First-principles data

Q: What does r2SCAN meta-GGA give for an In atom (bonded to 6 O; to 5 O without the defect; 2.76 Å from the defect) at interstitial H (charge -1; as a hydroxyl; nearest metals Ga at 2.5 Å, Ga at 2.6 Å, In at 2.7 Å, In at 2.7 Å and In at 2.8 Å) in In-Ga-Zn oxide (amorphous, 2:1:1 metal atomic ratio) (remark: not checked against measurements; a learned potential made the glass; metals trap two of the electrons, and in HSE06 such forms are almost never as stable as charge +1; includes a lasting rearrangement of the glass; without the cell's charged background, about 0.2 eV higher per unit of positive charge; with the core hole its sign may differ)?
A: The initial-state In 1s binding-energy shift (relative to its element's mean in the defect-free film) is -0.23 eV and the initial-state In 1s binding-energy shift (relative to the same atom without the defect) is -0.27 eV.

Task: estimate the r2SCAN meta-GGA result for an In atom (bonded to 5 O; 3.81 Å from the defect) at an O vacancy holding one H (charge -1; as H on metal; the missing O was bonded to 3 In and 1 Ga; nearest metals Ga at 2.0 Å, In at 2.3 Å, In at 2.3 Å, In at 2.8 Å and Zn at 3.5 Å) in In-Ga-Zn oxide (amorphous, 3:2:1 metal atomic ratio) (remark: not checked against measurements; a learned potential made the glass; it may ionize in a larger cell; metals trap two of the electrons, and in HSE06 such forms are almost never as stable as charge +1; includes a lasting rearrangement of the glass; without the cell's charged background, about 0.2 eV higher per unit of positive charge; with the core hole its sign may differ).
Answer: initial-state In 1s binding-energy shift (relative to its element's mean in the defect-free film) 0.35 eV and initial-state In 1s binding-energy shift (relative to the same atom without the defect) 0.07 eV

Q: What does r2SCAN meta-GGA give for an In atom (neighbours O at 2.13, 2.16, 2.26, 2.41 and 2.44 Å; H at 1.89 Å; nearest metal In at 3.25 Å; 1.89 Å from the defect) at interstitial H (charge -1; as H on metal; nearest metals In at 1.9 Å, In at 2.0 Å, Zn at 2.5 Å, Ga at 2.7 Å and Zn at 3.1 Å) in In-Ga-Zn oxide (amorphous, 2:2:1 metal atomic ratio) (remark: not checked against measurements; a learned potential made the glass; usually not the lowest form at this charge; includes a lasting rearrangement of the glass; without the cell's charged background, about 0.2 eV higher per unit of positive charge; with the core hole its sign may differ)?
A: The initial-state In 1s binding-energy shift (relative to its element's mean in the defect-free film) is 0.67 eV and the initial-state In 1s binding-energy shift (relative to the same atom without the defect) is 0.34 eV.

Q: What does r2SCAN meta-GGA give for an In atom (bonded to 5 O; 2.49 Å from the defect) at interstitial H (charge -1; as a hydroxyl; nearest metals In at 2.5 Å, In at 2.5 Å, In at 2.8 Å, In at 3.0 Å and In at 3.1 Å) in amorphous indium-gallium oxide (3:1 In:Ga) (remark: not checked against measurements; a learned potential made the glass; it may ionize in a larger cell; metals trap two of the electrons, and in HSE06 such forms are almost never as stable as charge +1; includes a lasting rearrangement of the glass; without the cell's charged background, about 0.2 eV higher per unit of positive charge; with the core hole its sign may differ)?
A: The initial-state In 1s binding-energy shift (relative to its element's mean in the defect-free film) is -0.09 eV and the initial-state In 1s binding-energy shift (relative to the same atom without the defect) is -0.01 eV.